Computed values

We ran GGA-PBEsol on the solute element Si at the (0001)-oriented free surface of hexagonal elemental ruthenium (No. 194) ((01-19) vicinal, no reconstruction, terraces averaging 10.5 Å in width separated by alternating A- and B-type steps, for the close-packed A-step with a square microfacet, coverage of one Si per 8.1 Å of step, with respect to Si replacing a first-layer Ru atom in the middle of the terrace) (remark: not checked against measurements) and found that its substitutional site energy at a step-edge Ru position is -0.40 eV, its site energy for substitution of a top-layer Ru atom at the foot of the step is 0.49 eV, its relative energy of the step-bound adatom configuration (additional Ru atom taken at the bulk energy per atom) is -0.33 eV and its site energy as a terrace adatom (extra Ru atom referenced to the bulk) is 0.88 eV.
When substitutional Zr on the Ga sublattice at an anti-phase boundary on (110) in cubic gallium monophosphide (No. 216) (after in-plane rigid-body translation from the ideal structure, charge state +1, relative to the same site in the bulk) is calculated with HSE06 on r2SCAN geometries (VASP) (remark: not checked against measurements; the reference site may not be converged), the relative energy of the site adjacent to 3 P and 1 Ga atoms at a distance of 0.9 Å from the middle of the fault is 0.583 eV and the relative energy of the site adjacent to 4 phosphorus atoms at a distance of 2.9 Å from the middle of the fault is -0.127 eV.
We ran r2SCAN (VASP) on substitutional B on the C site at the (6,2) double Shockley stacking fault on the (0001) plane in hexagonal carborundum (No. 186) (charge state -1 in 4H, measured from its bulk cubic site on whichever side of the polar fault is lower in energy, Zhdanov numbers listed towards the Si-terminated face) (remark: not checked against measurements; uncertain by about 0.01 eV from the potential step across the fault) and found that its segregation energy in a cubic-stacked layer 0.9 Å from the fault centre towards the cation face is 0.169 eV, its E_site (cubic stacking, 1.6 Å from the fault midplane toward the anion face) is 0.234 eV, its segregation energy in a cubic-stacked layer 3.5 Å from the fault centre towards the cation face is 0.105 eV, its E_site (cubic stacking, 4.1 Å from the fault midplane toward the anion face) is 0.293 eV and its site energy at 13.5 Å from the fault center toward the cation face (hexagonal stacking) is 0.077 eV.
We ran HSE06 on r2SCAN geometries (VASP) on Cd replacing In at the coherent twin interface with (111) twin plane in cubic indium monophosphide (No. 216) (rotation-type twin, net charge -1, vs. the equivalent bulk site on whichever side of the polar fault is lower in energy) (remark: not checked against measurements; uncertain by about 0.005 eV from the potential step across the fault) and found that its relative energy of the site in a hexagonally stacked layer 1.3 Å from the fault centre towards the anion-terminated face is 0.002 eV, its segregation energy in a cubic-stacked layer 2.1 Å from the fault centre towards the cation face is 0.021 eV and its E_site (cubic stacking, 4.7 Å from the fault midplane toward the anion face) is -0.001 eV.
When substitutional B on the Si site at the I3 (T2) (0001) stacking fault in hexagonal elemental silicon (No. 194) (net charge -1, measured from its energy on the bulk site) is calculated with r2SCAN (VASP) (remark: not checked against measurements), the segregation energy in a hexagonally stacked layer 1.2 Å from the fault centre is -0.016 eV, the site energy at 2.0 Å from the fault center (cubic stacking) is -0.049 eV, the site energy at 4.3 Å from the fault center (cubic stacking) is -0.050 eV, the segregation energy in a hexagonally stacked layer 5.1 Å from the fault centre is -0.013 eV and the segregation energy in a hexagonally stacked layer 13.8 Å from the fault centre is 0.000 eV.
When Se substituting for As at an intrinsic stacking fault (ISF) on (111) in cubic gallium monoarsenide (No. 216) (q = +1, with respect to the same defect in the bulk on the polar fault's low-energy side) is calculated with r2SCAN (VASP) (remark: not checked against measurements; uncertain by about 0.005 eV from the potential step across the fault), the relative energy of the site in a hexagonally stacked layer 0.4 Å from the fault centre towards the anion-terminated face is -0.026 eV, the site energy at 2.9 Å from the fault center toward the cation face (hexagonal stacking) is -0.018 eV, the E_site (cubic stacking, 3.7 Å from the fault midplane toward the anion face) is -0.004 eV and the E_site (cubic stacking, 10.2 Å from the fault midplane toward the anion face) is 0.002 eV.
When O on Ge's site at the extrinsic stacking fault on (111) in Ge (Fd-3m) (charge 0, relative to its site in the bulk) is calculated with r2SCAN (VASP) (remark: not checked against measurements), the site energy at 1.2 Å from the fault center (cubic stacking) is -0.065 eV, the segregation energy in a hexagonally stacked layer 2.0 Å from the fault centre is -0.055 eV, the segregation energy in a hexagonally stacked layer 4.5 Å from the fault centre is -0.043 eV, the site energy at 5.3 Å from the fault center (cubic stacking) is -0.086 eV and the site energy at 8.6 Å from the fault center (cubic stacking) is -0.013 eV.
When He in an interstitial site at the intrinsic (111) stacking fault in cubic aluminium (No. 225) (with respect to its lowest-energy site in the bulk) is calculated with RPBE on rescaled r2SCAN geometries (VASP) (remark: not checked against measurements), the relative energy of the site adjacent to 3 aluminum atoms at a distance of 1.3 Å from the middle of the fault is -0.265 eV.